| Formula | Symmetry | Case | Method | Remark | Result |
|---|---|---|---|---|---|
| LiAg3Mg4Zn4Al4O16 | C2/m | - | the study of doping limits (r²SCAN, against HSE06's band edges) | - | p-type dopability limit above the valence band edge 0.87 eV |
| hexagonal La4Cu3Si3Br | P-6m2, #187 | - | r2SCAN | the magnetic order is undecided | maximum on-site magnetic moment 0.09 Bohr magnetons; magnetization 0.06 T; absolute DOS spin polarization at E_F 32 % |
| monoclinic Sc2Co3Al9 intermetallic | C2/c, #15 | - | r2SCAN | - | ρ 4.13 g/cm^3; E_compound − E_competing phases -32 meV atom⁻¹; cohesive energy 4.43 eV atom⁻¹; DOS(E_F) 0.42 per eV per atom |
| orthorhombic Mo3NiPt2 intermetallic | Pmma, #51 | - | r2SCAN | the magnetic order is undecided | maximum on-site magnetic moment 0.21 Bohr magnetons; magnetization 0.03 T; energy of the lowest non-ferromagnetic order relative to the ferromagnetic state 0.0 meV per magnetic atom |
| tetragonal SmRu2Ge2 (samarium ruthenium germanide) | I4/mmm, #139 | (001) surface | r2SCAN | - | specific surface energy 1.3 J/m² |
| IrPtGe2 | P21/m | - | r2SCAN | - | bulk elastic modulus 180 GPa |
| L21 Co2HfSi | - | compare: mixture | LDA against the same mixture relaxed again | - | ΔE_LDA vs. competing-phase mixture 178 meV atom⁻¹ |
| trigonal tin dioxide | P-3m1, #164 | (0001) surface | r²SCAN+rVV10 | - | specific surface energy 0.2 J/m² |